DFT results

According to r2SCAN, tetragonal InGa2P3 (I-4m2) (4 GPa) (remark: without LO-TO splitting) has a highest zone-center phonon frequency of 383 cm-1.

According to LDA, hexagonal lead(II) oxide (P63/mmc) (in the unit cell of BaO) (remark: doubtful: the k-points may have missed a band edge, or a crossing of bands) has a calculated band gap of 0.2 eV. As measured, unstrained PbO (phase not stated) has a band gap of 2.8 eV.

According to HSE06, tetragonal LaAuIn5 (P4/mmm) has a bulk modulus of 60 GPa.

According to PET-OMAD-S (machine-learned potential), rhombohedral ordered Sn0.25Ge0.75S0.5Se0.5 (R3m) (6 GPa) (remark: without LO-TO splitting) has a highest zone-center phonon frequency of 256 cm-1.

At the HSE06 level, trigonal ordered ZnS0.5Te0.5 (P3m1) (under uniaxial strain of +3% in the [11-20] direction, other dimensions fixed) shows a mean distance to the nearest neighbour of 2.462 Å, a shortest distance from Te to its first shell of neighbours of 2.602 Å and a longest distance from Te to its first shell of neighbours of 2.670 Å.

At the HSE06+D3(BJ) level, tetragonal selenium dioxide (P42/mbc) (-3% biaxial strain parallel to (001)) shows a lowest optical phonon at the zone centre (negative if imaginary) of 44.22 cm⁻¹.

According to PBEsol, tetragonal MnCo2Ga3 (P4/mmm) (-1.2% biaxial strain parallel to (110)) (remark: without LO-TO splitting) has a highest zone-center phonon frequency of 272 cm-1.

At the r2SCAN level, rhombohedral ordered Ga0.2In0.8As0.6Sb0.4 (R3m) shows a volume of 30 Å³/atom.